Formula  Space group  Case  Method  Remark  Result
Sc3Zn11  Immm  -  r²SCAN, from the optical spectrum  -  ωp,intra 4.15 eV
Sr3FeMoO7  I4mm, No. 107  -  r²SCAN+U  -  compression modulus 129 GPa
Pd3Sn4  C2/m, No. 12  -  r2SCAN  -  magnetic moment 0.00 μB/atom
AgHgTeF  Pmma, No. 51  -  an optimally tuned hybrid (PBE-based)  -  tuned short-range exact-exchange mixing parameter 30.6 %; Wannier function spread (tuning orbital) 3.27 Å²
Y3O  R-3c, No. 167  -  r²SCAN+rVV10  -  magnetic moment 0.00 μB/atom
Sc2RuIn  P4/mmm, No. 123  -  linear response in r²SCAN  -  electron-phonon coupling strength 0.21
Na3Cd2In9  Immm, No. 71  (112) face  r²SCAN+rVV10  perhaps lowered by a distortion  specific surface energy 0.67 J/m²
β-CdC2O4  -  -  Boltzmann equation in r²SCAN  -  relative coherence contribution to the lattice thermal conductivity at 300 K (BTE, r2SCAN) 7.20 %; r2SCAN Boltzmann-transport lattice thermal conductivity anisotropy (highest/lowest direction) at 300 K 2.64; worst-direction phonon thermal conductivity kph at 300 K (Boltzmann transport, r2SCAN) 2.26 W/(m·K); mean phonon Γ/ω at 300 K (r2SCAN BTE) 3.54 %; orientationally averaged κ_lat at 300 K from r2SCAN 3.51 W/(m·K)
Mg3SeS2  Cc, No. 9  -  derived from AMSET without the carriers' screening of phonons (r²SCAN's bands fitted to HSE06's, with spin-orbit coupling), and from the phonons' Boltzmann equation (r²SCAN)  -  p-type zT_max at 600 K with κ_lat extrapolated from 300 K 0.033
Cd4BeSe5  I-4, No. 82  -  r²SCAN+rVV10  -  calculated density 5.54 g/cm³; energy relative to the most stable decomposition products 15 meV/atom; cohesion energy 3.03 eV per atom
Hg2CdTe3  Cc, No. 9  -  an independent-particle absorption spectrum (r²SCAN, shifted to HSE06's gap)  -  calculated absorption onset relative to the band gap 0.04 eV; birefringence Δn at 589 nm 0.060; index of refraction n for 589 nm light 3.52
K6Si10O23  Amm2, No. 38  -  r2SCAN  -  shear modulus 25 GPa; elastic modulus (E) 62 GPa
CaNbN2  R-3m, No. 166  -  linear response in PBEsol  -  electron-phonon coupling strength 1.18
VSiO4  I41/amd  -  r2SCAN  -  shear modulus 118 GPa; elastic modulus (E) 301 GPa
Sn5Te6  R-3m, No. 166  (0001) face  r²SCAN+rVV10  -  specific surface energy 0.17 J/m²
NaZn3V4O12  R-3  -  r²SCAN+U with the gap of HSE06, with independent particles  -  optical constant k of the film at 365 nm 0.50; film refractive index at 365 nm 2.93
double perovskite Ca2NiWO6  -  -  r²SCAN+U  without scattering by spins  r2SCAN+U phonon thermal conductivity in the a direction at 300 K from Boltzmann transport theory 5.08 W/(m·K); r2SCAN+U phonon thermal conductivity in the b direction at 300 K from the Boltzmann transport equation 4.68 W/(m·K); r²SCAN+U Boltzmann transport lattice thermal conductivity κ_lat along [001] at 300 K 5.24 W/(m·K); largest eigenvalue of κ_lat (r2SCAN+U, phonon BTE, T = 300 K) 5.64 W/(m·K); directionally averaged isotopically pure lattice thermal conductivity κ_lat at 300 K from the Boltzmann transport equation with r²SCAN+U 5.14 W/(m·K)
SiSe  P2_1/c, No. 14  -  r2SCAN  -  compression modulus 20 GPa
Hf4SiN2  Cmcm, No. 63  -  r2SCAN  -  second-largest principal plasma energy ħω_p as a fraction of the largest 0.76; solar absorptance αs (flat surface) 46 %; daylight transmittance at a film thickness of 10 nm 27 %; plasmonic figure of merit −ε′/ε″ at 532 nm 0.0185; R(532 nm) 50 %; 532 nm reflectivity contrast between light polarizations 4 points
CuZn3InS5  P1, No. 1  -  r2SCAN  -  lattice thermal conductivity κa at 300 K from r2SCAN BTE calculations 12.93 W/(m·K); κL along b at 300 K (r2SCAN, phonon BTE) 11.72 W/(m·K); lattice thermal conductivity κL in the c direction at 300 K from the phonon BTE with the r2SCAN functional 11.21 W/(m·K); Λ50 at 300 K (phonon BTE, r2SCAN) 274.6 nm; κL (avg., isotopically pure, 300 K, r2SCAN-BTE) 12.08 W/(m·K); 4-phonon to total scattering rate ratio for heat-carrying modes (phonon BTE, r2SCAN, 300 K) 15.7 %
La2CuAu2  Immm, No. 71  -  r2SCAN  -  magnetic moment 0.00 μB/atom
Sr3CaO4  I4/mmm, No. 139  -  r2SCAN  -  lattice thermal conductivity κa at 300 K from r2SCAN BTE calculations 6.68 W/(m·K); κL along b at 300 K (r2SCAN, phonon BTE) 6.68 W/(m·K); lattice thermal conductivity κL in the c direction at 300 K from the phonon BTE with the r2SCAN functional 6.31 W/(m·K); Λ50 at 300 K (phonon BTE, r2SCAN) 157.1 nm; κL (avg., isotopically pure, 300 K, r2SCAN-BTE) 6.56 W/(m·K); 4-phonon to total scattering rate ratio for heat-carrying modes (phonon BTE, r2SCAN, 300 K) 15.5 %
Al2Sn2O7  C2/c, No. 15  -  r²SCAN+rVV10  -  shear modulus 48 GPa; elastic modulus (E) 126 GPa
ScInS3  Fddd, No. 70  -  HSE06  -  calculated Eg^dir 2.54 eV